Calculated properties

When layered perovskite Rb<sub>2</sub>MgF<sub>4</sub> (uniaxially strained by +3% along [100]) is calculated with DFT-r2SCAN, the calculated bandgap energy is 7.22 eV. We ran HSE12s+SOC on YRuAl (space group P-6m2) and found that its calculated bandgap energy is 0.00 eV. When Rb<sub>2</sub>TlSbO<sub>4</sub> (space group Imm2) is calculated with DFT-HSE06, the calculated bandgap energy is 3.99 eV. We ran AM05 on Au<sub>2</sub>HgSiTe<sub>4</sub> (space group I-42m) and found that its calculated bandgap energy is 0.00 eV. We ran GW (G0W0 from HSE06) on Mg<sub>2</sub>AlNbO<sub>6</sub> (space group Fm-3m) and found that its calculated bandgap energy is 3.72 eV. When Al<sub>2</sub>SiSe (space group I-42d) is calculated with AM05, the calculated bandgap energy is 1.13 eV. When MgGa<sub>2</sub>Se<sub>2</sub>Te<sub>2</sub> (space group C2) ((100) plane strained biaxially by -1%) is calculated with BEEF-vdW, the calculated bandgap energy is 1.39 eV. We ran MVS on SnSi<sub>5</sub>C<sub>6</sub> (space group P3m1) and found that its calculated bandgap energy is 1.17 eV.